Q: What does HSE give for Al_Zr-Al_Hf in HfZrO4 in Pc (polar orthorhombic phase, Hf and Zr in alternate (001) planes, charge -1, spin 1/2, about C1 symmetry, nucleus: Al with 6 O at 1.85 to 1.99 Å, part of the defect, 1.99 Å from the atom with the most spin) (remark: this charge is never the stable one; the isotropic part lacks core polarization)?
A: The ²⁷Al principal hyperfine constant A_ii (smallest in magnitude) is -20.6 MHz, the aluminum-27 A-tensor principal value ranked second by magnitude is -23.1 MHz and the aluminum-27 A-tensor principal value with the largest magnitude is -23.4 MHz.

Task: estimate the HSE result for O on N's site next to S on N's site in wurtzite AlN in P63mc (charge +1, spin 1/2, about C1 symmetry, nucleus: Al with 4 N at 1.87 to 1.89 Å, 5.01 Å from the atom with the most spin) (remark: this charge is never the stable one; the isotropic part lacks core polarization).
Answer: ²⁷Al principal hyperfine constant A_ii (smallest in magnitude) 30.1 MHz, aluminum-27 A-tensor principal value ranked second by magnitude 30.2 MHz and aluminum-27 A-tensor principal value with the largest magnitude 35.5 MHz